Computed values

| compound | space group | method | density of states within about 0.4 eV of the Fermi energy [states/eV per atom] |
|---|---|---|---|
| Y₂Ir₄GaGe₃ | P4̄m2 | r²SCAN | 0.487 |